Computed values

We ran r²SCAN on neutral B_i in w-boron nitride (space group P63mc, No. 186) (48-atom supercell) and found that its maximum host-atom displacement Δr_max is 0.719 angstrom.

We ran GGA-PBEsol on Ta_Zr in C15 ZrFe2 (space group Fd-3m, No. 227) (25% Ta-doped) and found that its DOS within ~0.4 eV of E_F is 1.031 states/eV per atom, its degree of spin polarisation around E_F is -15.87 %, its net magnetic moment of the simulation cell (spin only) is 11.71 Bohr magnetons and its largest single-site spin moment (m_max) is 1.694 Bohr magnetons.